DFT results

* (010) AlAs₄Ga₃ surface (Cm), 6.0 Å film: HSE06@PBE theoretical VBM–CBM gap 1.46 eV [experimental value: Ga0.75Al0.25As (alloy, F-43m): band gap 1.81 eV (film, 300 K, direct, reflectivity)]
* Mg₃S₂Se (P3̄m1): RPBE theoretical maximum bandgap in the neighbourhood of the Fermi energy 2.220 eV, theoretical highest occupied to lowest unoccupied eigenvalue gap 2.220 eV
* Ga₄S₂SeTe (P3m1): PBE+rVV10L theoretical maximum bandgap in the neighbourhood of the Fermi energy 0.316 eV, theoretical highest occupied to lowest unoccupied eigenvalue gap 0.316 eV
* KI (potassium iodide) (Fm3̄m), (001) surface, 7.0 Å film: LDA E_vac − E_VBM 5.97 eV [experimental value: KI (Fm-3m): ionisation energy 7.19 eV (photoelectric threshold)]
* CHfN₂Ti₂ (P3̄m1), Hf-site W, 1 in 4: PBEsol cell length a 3.060 Å, unit-cell edge length c 7.480 Å, average distance from the impurity site to the 6 nearest atoms 2.196 Å, volumetric strain based on volume per atom -1.572 %
* (010) MgO₂Zn surface (Cm), 6.5 Å film: PBE theoretical VBM–CBM gap 2.17 eV [experimental value: Mg0.5Zn0.5O (alloy): band gap 4.5 eV (film, metastable solid solution)]
* AlInO3 (R3c), W substituting for In, 1 in 8: PBE cell spin magnetic moment 2.926 μ_B, highest spin magnetic moment among all atomic sites 2.294 μ_B
* CsKS3 (Cmc21): PBEsol heat of formation -0.85 eV per atom
* TaW (Cmmm): vdW-DF-cx electronic density of states near the Fermi level (within about 0.2 eV) 0.737 states/eV per atom, mean carrier speed at the Fermi energy 6.505 10⁵ m/s
* (101̄0) AgGeSc surface (P6̄2m), 9.8 Å film: r2SCAN WF 4.24 eV
* cubic niobium monocarbide, neutral vacancy on the Nb sublattice, 54-atom cell, C-rich: r2SCAN (remark: doubtful) formation enthalpy 2.74 eV
* O₆Pb₂SnTi (I4mm), neutral vacancy on the O sublattice (site 2 of 3), 30-atom cell: PBEsol largest host-atom relaxation distance 0.631 Å